First-principles data

At the r2SCAN level, an In atom (with a share of the trapped electrons; neighbours O at 2.09, 2.22, 2.25, 2.37 and 2.40 Å; nearest metal In at 2.89 Å; 3.95 Å from the defect) at interstitial H (charge -1; as a hydroxyl; nearest metals In at 2.5 Å, In at 2.5 Å, In at 2.6 Å, In at 2.9 Å and In at 2.9 Å) in amorphous indium-zinc oxide (5:1 In:Zn) (remark: a learned potential made the glass; the structure isn't a minimum in HSE06; it may ionize in a larger cell; metals trap two of the electrons, and in HSE06 such forms are almost never as stable as charge +1; includes a lasting rearrangement of the glass) shows an increase in s-electron count within the atomic sphere relative to the same atom without the defect of 0.10. At the ωB97M-V/SMD//B3LYP-D4 level, the aqueous oxidation of the Si-Si bond of SiF3-Si(GeH3)3 (a cluster model of SiGe) by HO2⁻ (3 further explicit waters, etchant at 1 mol/L, multistep oxidation) (remark: this method missed its lab check; no saddle was found, so a constrained structure stands in for it) shows a TS1 electronic energy relative to the free reactants (Si-O bond forms) of -29.6 kJ/mol.